Simulation summary

CH3O adsorbed on Mo(321) precovered with 6.3 I per nm², 1.11 nm² cell / rev-vdW-DF2 / shortest O–Mo bond length between adsorbate and surface: 2.05 angstrom / intra-adsorbate C–H bond length: 1.10 angstrom / intra-adsorbate C–O bond length: 1.43 angstrom